{"compound": "ordered Na0.5Li0.5VSe2", "space_group": "P2/m", "system": "uniaxial strain ∥ [001]: +0.75%", "method": "DFT-PBEsol", "cell volume per atom [Å³/atom]": 19.3}
{"compound": "Zr2MoRu3Si3", "space_group": "Amm2", "system": "uniaxial strain ∥ [100]: -2%", "method": "DFT-r2SCAN", "electronic density of states near the Fermi level (within about 0.2 eV) [states/eV per atom]": 0.571, "E_strained − E_unstrained [meV per atom]": 2.876, "uniaxial stress σ (positive in tension) [GPa]": -2.955}
{"compound": "LaB6", "space_group": "Pm-3m", "system": "-2% biaxial strain in the (111) plane", "method": "PET-MAD-S 1.6 (machine-learned potential)", "E_strained − E_unstrained [meV per atom]": 6.289, "average in-plane stress (tensile positive) [GPa]": -5.021}
{"compound": "SrSnO2", "space_group": "P4mm", "method": "SevenNet-l3i5+D3(BJ) (machine-learned potential)", "remark": "doubtful: it relaxed to a cell whose proportions differ from the given one's by over 8%; without LO-TO splitting", "highest-frequency Γ mode without LO–TO splitting [1/cm]": 326}